According to DD-RSH-CAM, O on the Te site in alpha-antimony(III) telluride (Wyckoff position 6c, coordinated by 3 Sb at an average distance of 3.00 Å) (remark: a lower state may be missing; this method missed its lab check) has a single stable charge state of the dopant of 0.00 e.
According to r2SCAN+rVV10 with HSE06 band edges, interstitial Pt in α-germanium telluride (remark: a lower state may be missing; a further charge may be stable; this method missed its lab check) has a single stable charge state of the dopant of 0.00 e.
At the r2SCAN with HSE06 band edges level, Ga on the Ti site in tetragonal perovskite PTO (remark: a further charge may be stable; this method missed its lab check) shows a single stable charge state of the dopant of -1 e.
According to DFT-HSE06, In on Al's site in zinc-blende AlAs [F-43m] has a single stable charge state of the dopant of 0.00 e.